With r2SCAN meta-GGA, we obtain for the (0001) face of RhSn$_4$ (space group P3$_1$21) (terminated by 2 Sn, with Sn beneath) an electron work function of 4.47 eV.
With r2SCAN meta-GGA, we obtain for the (0001) face of Fe$_5$Si (space group P$\bar{3}$m1) (terminated by a half layer of Fe, with Fe and Fe beneath) an electron work function of 4.03 eV.
With r2SCAN meta-GGA, we obtain for the (001) face of ScHf$_3$S$_6$ (space group C2/m) (Hf-terminated, with 3 S beneath) an electron work function of 2.85 eV.
Calculations on the (100) face of La$_3$MgO (space group Pm$\bar{3}$m) (La$_2$O-terminated, with LaMg beneath) with r2SCAN+rVV10 yield an electron work function of 2.70 eV.
Calculations on the (001) surface of In3SbTe2 (space group Immm) (ending in half a plane of InSb over In) with r2SCAN+rVV10 yield an electron work function of 4.20 eV.
With r2SCAN meta-GGA, we obtain for the (001) surface of Zn3Al5 (space group P4/mmm) (ending in Zn over Al) an electron work function of 4.45 eV.
With r2SCAN meta-GGA, we obtain for the (0001) surface of Zr5Sn3Si (space group P63/mcm) (ending in Zr (out of Zr2Si) over Zr3Sn3) an electron work function of 3.34 eV.
With r2SCAN meta-GGA, we obtain for the (10$\bar{1}$0) face of YbCuPb (space group P6$_3$/mmc) (CuPb-terminated, with 2 Yb beneath) an electron work function of 4.58 eV.
With r2SCAN meta-GGA, we obtain for the (001) face of Ba$_2$YCu$_3$O$_7$ (space group Pmmm) (Cu-terminated, with 2 O beneath) an electron work function of 5.72 eV. Measurements on Ba2YCu3O7 (Pmmm) find a work function of 6.1 eV (approximate).
Calculations on the (100) face of L12 TaRh$_3$ (TaRh-terminated, with 2 Rh beneath) with r2SCAN meta-GGA yield an electron work function of 4.79 eV.
Calculations on the (110) surface of antiperovskite Fe3SnC (space group Pm-3m) (ending in FeSnC over 2 Fe) with r2SCAN meta-GGA yield an electron work function of 4.82 eV.
Calculations on the (10$\bar{1}$1) face of Ba$_5$As$_3$ (space group P6$_3$/mcm) (BaAs-terminated, with Ba beneath) with r2SCAN+rVV10 yield an electron work function of 2.46 eV.
With r2SCAN meta-GGA, we obtain for the (101) face of Gd$_5$Au$_2$Sb (space group I4/mcm) (Au-terminated, with Gd beneath) an electron work function of 3.40 eV.
Calculations on the (10$\bar{1}$2) face of YAuSi (space group P6$_3$/mmc) (AuSi-terminated, with 2 Y beneath) with r2SCAN meta-GGA yield an electron work function of 3.98 eV.
Calculations on the (10$\bar{1}$0) face of La$_2$Ni$_2$GeSi (space group P$\bar{6}$m2) (terminated by 2 La, with NiSi beneath) with r2SCAN meta-GGA yield an electron work function of 2.45 eV.
With r2SCAN meta-GGA, we obtain for the (10$\bar{1}$2) face of HoCuSi (space group P6$_3$/mmc) (CuSi-terminated, with 2 Ho beneath) an electron work function of 3.26 eV.
Calculations on the (0001) face of Sc$_5$Sn$_3$ (space group P6$_3$/mcm) (terminated by 2 Sc, with Sc$_3$Sn$_3$ beneath) with r2SCAN meta-GGA yield an electron work function of 2.34 eV.
With r2SCAN meta-GGA, we obtain for the (100) face of Ba$_2$LaB$_{18}$ (space group P4/mmm) (terminated by 3 B, with 12 B beneath) an electron work function of 3.47 eV.
Calculations on the (101) face of CuMg$_7$O$_8$ (space group P4/mmm) (Mg$_2$O$_2$-terminated, with Mg$_2$O$_2$ and Mg$_2$O$_2$ beneath) with r2SCAN meta-GGA yield an electron work function of 3.72 eV.
With r2SCAN+rVV10, we obtain for the (0001) surface of GeSiTe3 (space group P-31m) (ending in 3 Te over Si) an electron work function of 5.10 eV.
Calculations on the (001) surface of Nb2Se (space group C2/m) (ending in Nb over Se) with r2SCAN meta-GGA yield an electron work function of 3.60 eV.
With r2SCAN meta-GGA, we obtain for the (10$\bar{1}$1) face of La$_3$Ga$_5$TaO$_{14}$ (space group P321) (terminated by 2 O, with La beneath) an electron work function of 2.95 eV.
With r2SCAN meta-GGA, we obtain for the (100) face of cubic perovskite SrRuO$_3$ (SrO-terminated, with RuO$_2$ beneath) an electron work function of 2.37 eV. Measurements on SrRuO3 (perovskite, Pnma) find a work function of 5.2 eV.
Calculations on the (10$\bar{1}$1) face of Ru$_2$Pt$_3$ (space group R$\bar{3}$m) (terminated by a half layer of Pt, with Ru, Pt and Pt beneath) with r2SCAN meta-GGA yield an electron work function of 5.11 eV.
Calculations on the (101) face of Fe$_6$CoSi (space group P4/mmm) (terminated by 2 Fe, with CoSi beneath) with r2SCAN meta-GGA yield an electron work function of 3.85 eV.
Calculations on the (001) surface of ZrCr2 (space group Cmcm) (ending in half a plane of Cr over Zr) with r2SCAN meta-GGA yield an electron work function of 3.11 eV.
With r2SCAN meta-GGA, we obtain for the (110) face of CoGa$_5$ (space group I4/mcm) (Ga-terminated, with CoGa beneath) an electron work function of 4.22 eV.
Calculations on the (101) face of Pt$_3$Ge (space group I4/mcm) (Pt-terminated, with PtGe beneath) with r2SCAN meta-GGA yield an electron work function of 5.31 eV.
With r2SCAN+rVV10, we obtain for the (001) face of Hg$_3$SeS$_2$ (space group Cc) (terminated by a half layer of Hg, with SeS$_2$ beneath) an electron work function of 5.34 eV.
With r2SCAN meta-GGA, we obtain for the (100) face of CsCl-type PdAl (Pd-terminated, with Al beneath) an electron work function of 4.76 eV.
Calculations on the (103) face of BaFeNiAs$_2$ (space group I$\bar{4}$m2) (Ni-terminated, with As beneath) with r2SCAN meta-GGA yield an electron work function of 3.74 eV.
Calculations on the (110) face of Tb$_2$MgGe$_2$ (space group P4/mbm) (terminated by a half layer of Mg, with Tb beneath) with r2SCAN meta-GGA yield an electron work function of 3.36 eV.